Simulation summary

HSE06 gives O vacancy in the vicinity of the a-InGaZnO4/a-SiO2 interface (3.2 Å deep in the a-SiO2 layer measured from interface 1, bonded to 2 Si) (remark: one site in one model; a metastable level; this method missed its lab check) an E(+1/0) − E_V, with E_V of amorphous InGaZnO4 of 1.06 eV, a depth of the (+1/0) defect level below the conduction band edge of amorphous InGaZnO4 of 1.56 eV, an E(+1/0) − E_V, with E_V of amorphous SiO2 of 1.65 eV and a depth of the (+1/0) defect level below the conduction band edge of amorphous SiO2 of 5.82 eV.

r2SCAN predicts that an O vacancy with added NH near the interface of amorphous Al2O3 on amorphous InGaZnO4 (0.2 Å from interface 1 on the amorphous InGaZnO4 side) (remark: one site in one model; a metastable level in HSE06; the glass itself may hold the carrier; the same calculation in HSE06 missed its lab check) has an E(+1/0) − E_V, with E_V of amorphous InGaZnO4 of 0.24 eV.